Simulation summary

compound, symmetry, theory, incompressibility [GPa]
tetragonal RuNiCuAl3, "P4mm, No. 99", hybrid DFT (HSE06), 160
orthorhombic MgHg2S3, "Imm2, No. 44", DFT-PBEsol, 59
tetragonal Ga3BP4, "P-4m2, No. 115", DFT (LDA), 106
rhombohedral LaNiCu2, "R3m, No. 160", DFT-PBEsol, 91
tetragonal LiBaAs, "P4/nmm, No. 129", SevenNet-l3i5 (machine-learned potential), 26
triclinic K2Ca2IBr5, "P1, No. 1", DFT-PBEsol, 16
orthorhombic ordered Mg0.75Hg0.25O, "Pmmm, No. 47", DFT (LDA), 163
ReMo3S4Se2Te2, P3m1, r²SCAN+D3(BJ), 53
trigonal Al3BP3Sb, "P3m1, No. 156", hybrid DFT (HSE06), 82
tetragonal LaTiZnGe2, "I-4m2, No. 119", PET-OMat-S (machine-learned potential), 80
NaVNiAs2, I-4m2, DFT-PBEsol, 44
tetragonal Sc3Rh2Zn, "P4/mmm, No. 123", hybrid DFT (HSE06), 115
tetragonal TiNbAl2, "P4/mmm, No. 123", PET-OMat-S (machine-learned potential), 130
β-Ti3Au, -, DFT-PBEsol, 153
GdGaO3, R3c, DFT (r2SCAN), 154
orthorhombic CsIn3Br4, "Cmmm, No. 65", MACE-MPA-0 (machine-learned potential), 15
tetragonal La4SnSeS2, "I-4m2, No. 119", PET-OMat-S (machine-learned potential), 64
tetragonal FeBi2, "I4/mcm, No. 140", PET-OMat-S (machine-learned potential), 69
BaEu4Na, P4/mmm, DFT-PBEsol, 13
monoclinic Ba3Sr3As2PBr3, "Cm, No. 8", DFT-PBEsol, 30
trigonal ordered Mg0.5Hg0.5Te, "P3m1, No. 156", DFT-PBEsol, 39
rhombohedral ordered Ba0.25Ca0.75Si2, "R32, No. 155", HISS, 68
Al5As4Sb, I-4m2, PET-MAD-S 1.6 (machine-learned potential), 64
NiSc, Pm-3m, DFT (r2SCAN), 117